Q: What does r²SCAN give for a substitutional S on the site of a threefold N with three Ga neighbours, near the interface between HfO₂ and GaN(0001) (1.2 Å from the HfO₂/N-face GaN(0001̄) interface (interface 2), on the GaN side) (remark: one site in one model; not checked against measurements)?
A: The passivation reaction energy (negative if exothermic) exchanging atoms with orthorhombic S8 and N2 molecules (Fermi level at mid-gap of GaN) is -0.75 eV.